First-principles data

Mo [Im-3m], γ-line for a rigid shift of 1/2[1-11] on the (110) plane, under 3% tensile strain along the plane's normal, counting the work against that constant stress by r²SCAN → slip vector magnitude 2.729 Å
Cu3Ge [Pmmn], glide by [010] on the (201) slip plane, between atomic planes 1.47 Å apart, axes b < c < a by r²SCAN → slip vector magnitude 4.170 Å
CSi [F-43m], γ-line for a rigid shift of 1/2[1-10] on the (111) plane, in the shuffle set, under 2% compressive biaxial strain in the plane by r²SCAN → slip vector magnitude 3.019 Å
Ru [P6_3/mmc], γ-line for a rigid shift of 1/3[1-100] on the (0001) plane, under 3% tensile strain along the plane's normal, counting the work against that constant stress by r²SCAN → slip vector magnitude 1.561 Å
MoSi2 [I4/mmm], γ-line for a rigid shift of 1/2[1-11] on the (110) plane, between atomic planes 2.28 Å apart, under 2% compressive biaxial strain in the plane by r²SCAN → slip vector magnitude 4.427 Å
Pb [Fm-3m], γ-line for a rigid shift of 1/6[11-2] on the (111) plane by r²SCAN → slip vector magnitude 2.039 Å
Al2O3 [R-3c], γ-line for a rigid shift of 1/3[20-2-1] on the (01-12) plane, between atomic planes 1.35 Å apart by r²SCAN → slip vector magnitude 6.998 Å
GaP [F-43m], γ-line for a rigid shift of 1/2[1-10] on the (111) plane, in the shuffle set, under 3% tensile strain along the plane's normal, counting the work against that constant stress by r²SCAN → slip vector magnitude 3.855 Å
Pt [Fm-3m], slip by 1/6[11-2] on (111), under 2% tensile biaxial strain in the plane by r²SCAN → slip vector magnitude 1.641 Å
NiGe [Pnma], slip by [010] on (101), between atomic planes 1.47 Å apart, axes b < a < c by r²SCAN → slip vector magnitude 3.446 Å
Ge [Fd-3m], γ-line for a rigid shift of 1/6[11-2] on the (111) plane, in the glide set, beside an intrinsic fault, as in twinning by r²SCAN → slip vector magnitude 2.318 Å
BeO [P63mc], slip by 1/3[-12-10] on (10-10), between atomic planes 1.54 Å apart, under 2% tensile biaxial strain in the plane by r²SCAN → slip vector magnitude 2.745 Å
GePd [Pnma], glide by [010] on the (101) slip plane, between atomic planes 1.60 Å apart, axes b < a < c by r²SCAN → slip vector magnitude 3.563 Å
InP [P6_3mc], γ-line for a rigid shift of 1/3[-1-123] on the (11-22) plane, between atomic planes 1.33 Å apart by r²SCAN → slip vector magnitude 8.015 Å
CTa [Fm-3m], γ-line for a rigid shift of 1/2[1-10] on the (110) plane, under 3% compressive strain along the plane's normal, counting the work against that constant stress by r²SCAN → slip vector magnitude 3.155 Å
SeZn [F-43m], γ-line for a rigid shift of 1/6[11-2] on the (111) plane, in the glide set, under 3% tensile strain along the plane's normal, counting the work against that constant stress by r²SCAN → slip vector magnitude 2.313 Å
Si [Fd-3m], γ-line for a rigid shift of 1/6[11-2] on the (111) plane, in the glide set, with 2×10²⁰ free electrons per cm³ by r²SCAN → slip vector magnitude 2.223 Å
AlN [P6_3mc], γ-line for a rigid shift of 1/3[1-100] on the (0001) plane, in the glide set, with 2×10²⁰ free holes per cm³ by r²SCAN → slip vector magnitude 1.794 Å
ZnS [F-43m], slip by 1/2[1-10] on (111), in the glide set by r²SCAN → slip vector magnitude 3.812 Å
Al3Ta [I4/mmm], γ-line for a rigid shift of 1/2[11-1] on the (112) plane, between atomic planes 2.29 Å apart by r²SCAN → slip vector magnitude 5.044 Å
OZn [P6_3mc], γ-line for a rigid shift of 1/3[1-100] on the (0001) plane, in the glide set, with 10×10²⁰ free holes per cm³ by r²SCAN → slip vector magnitude 1.868 Å
Au [Fm-3m], γ-line for a rigid shift of 1/6[11-2] on the (111) plane, under 2% compressive biaxial strain in the plane by r²SCAN → slip vector magnitude 1.650 Å
Ta [Im-3m], γ-line for a rigid shift of 1/2[1-11] on the (110) plane, under 2% compressive biaxial strain in the plane by r²SCAN → slip vector magnitude 2.805 Å
Ga2O3 [R-3c], γ-line for a rigid shift of 1/3[2-1-10] on the (01-12) plane, between atomic planes 1.43 Å apart by r²SCAN → slip vector magnitude 4.986 Å
NiSi2 [Fm-3m], slip by 1/2[1-10] on (111), between atomic planes 1.55 Å apart, under 3% compressive strain along the plane's normal, counting the work against that constant stress by r²SCAN → slip vector magnitude 3.809 Å
Ti [P63/mmc], slip by 1/3[-12-10] on (10-11) by r²SCAN → slip vector magnitude 2.936 Å
AsGa [F-43m], γ-line for a rigid shift of 1/2[1-10] on the (111) plane, in the shuffle set, with 10×10²⁰ free holes per cm³ by r²SCAN → slip vector magnitude 4.008 Å
Si2Ti [Fddd], γ-line for a rigid shift of 1/2[1-10] on the (001) plane, between atomic planes 2.13 Å apart, axes b < a < c by r²SCAN → slip vector magnitude 4.758 Å
BeTe [F-43m], slip by 1/6[11-2] on (111), in the glide set, beside an intrinsic fault, as in twinning by r²SCAN → slip vector magnitude 2.310 Å
ZrN [Fm-3m], slip by 1/2[1-10] on (111) by r²SCAN → slip vector magnitude 3.243 Å
InAs [F-43m], slip by 1/6[11-2] on (111), in the glide set, under 3% tensile strain along the plane's normal, counting the work against that constant stress by r²SCAN → slip vector magnitude 2.494 Å
TeZn [F-43m], γ-line for a rigid shift of 1/2[1-10] on the (111) plane, in the shuffle set by r²SCAN → slip vector magnitude 4.324 Å